DFT results

At the DFT-PBEsol level, Au<sub>3</sub>CuIn<sub>2</sub>Ni<sub>6</sub> (Pmm2, orthorhombic) shows an average distance from Au to its 6 nearest neighbors of 2.552 angstrom.